First-principles data

Formula  Symmetry  Functional  States at the Fermi level [per eV per atom]
thallium indium protactinium telluride (Tl2InPaTe4)  P2/m  r2SCAN+rVV10  0.35
vanadium gallium silicide (V5Ga2Si)  I4/mcm  r²SCAN  0.31
CsCeFeSe3  Cmcm  r2SCAN+rVV10  0.19
TaW5Mo6 intermetallic  Immm  r²SCAN  0.43
LaPd5Ga7 intermetallic  Imm2  r²SCAN  0.37
tin bismuth antimonide (SnBiSb2)  R-3m  r2SCAN+rVV10  0.50
As1 Ba6 I3 Pt2  C2/m  r2SCAN+rVV10  0.67
Ca2YAu2 intermetallic  P4/mbm  r²SCAN  0.57
manganese tungsten germanide (Mn2WGe)  I4/mmm  r²SCAN  0.45
BaNiCuGe2  I-4m2  r²SCAN  0.56
ordered Ba0.5Sr0.125Ca0.375  Pmn2_1  r²SCAN  0.40
lanthanum nickel rhodium silicide (La2NiRh2Si3)  Amm2  r²SCAN  0.45